DFT results

At the r²SCAN level, F occupying the oxygen site in a-InGaZnO₄ cooled from the melt at 3 K/ps (O site with Ga–O = 1.82 Å, Zn–O = 1.91 Å and In–O = 2.07 Å before defect formation) (remark: a learned potential made the glass; not checked against measurements; one site in one model; the ion has left its site, so it's more like an interstitial near a neutral vacancy; includes a lasting rearrangement of the glass) shows an E_c − ε(1-/1+) of -0.65 eV.
According to HSE06, interstitial O in amorphous In-Ga-Zn oxide (In:Ga:Zn = 4:1:1) (mean over sites) (remark: a learned potential made the glass; not checked against measurements, and a related check on crystals missed; the RPA puts such levels lower in energy) has an E_c − ε(2-/0) of 0.71 eV.
According to dielectric-dependent range-separated hybrid r2SCAN, B adsorbed on free-standing single-layer h-BN (remark: the conduction band edge is a weakly bound state; such values missed their lab check) has an E_c − ε(0/1+) of 4.57 eV and an E_c − ε(1-/0) of 2.01 eV.
According to DD-PBE0, oxygen vacancy in amorphous indium–gallium–zinc oxide (In:Ga:Zn atomic ratio 4:2:3) (realization no. 4 of the 168-atom cell) (remark: a learned potential made the glass; not checked against measurements) has a thermodynamic (+2/0) level measured downwards from the conduction band minimum, with the site optimized separately for each charge state of 0.05 eV.
At the HSE06 (relaxed in HSE06) level, F on O's site in amorphous In-Ga oxide (In:Ga = 2:1) (at an O site originally bonded to In at 2.12 Å, In at 2.15 Å, In at 2.24 Å, In at 2.26 Å) (remark: a learned potential made the glass; not checked against measurements; one site in one model) shows an E_c − ε(1-/1+) of -1.02 eV.
According to HSE06 (relaxed in HSE06), a doubly H-occupied O vacancy in amorphous indium zinc oxide (In/Zn = 2/1) (site-averaged) (remark: a learned potential made the glass; not checked against measurements; the RPA puts such levels lower in energy) has an E_c − ε(0/2+) of -1.01 eV and an E_CBM − ε(+2/0), with any energy-lowering hop made in each charge state of -0.95 eV.
At the HISS level, N on O's site in amorphous Ga-Zn oxide (Ga:Zn = 5:1) (at an O site originally bonded to Ga at 1.83 Å, Ga at 1.84 Å, Ga at 1.92 Å) (remark: a learned potential made the glass; not checked against measurements, and a related check on crystals missed; a single hole may be bound too weakly; one site in one model) shows an E_c − ε(0/1+) of 2.60 eV, an E_c − ε(1-/0) of 2.41 eV, an ε(0/1+) − E_v of 1.73 eV and an ε(1-/0) − E_v of 1.92 eV.
According to HSE06, N on O's site in amorphous In-Zn oxide (In:Zn = 5:1) (at an O site originally bonded to Zn at 2.04 Å, In at 2.27 Å, In at 2.32 Å, In at 2.43 Å, In at 2.53 Å) (remark: a learned potential made the glass; not checked against measurements, and a related check on crystals missed; the RPA puts such levels lower in energy; one site in one model) has an E_c − ε(1-/1+) of 0.30 eV.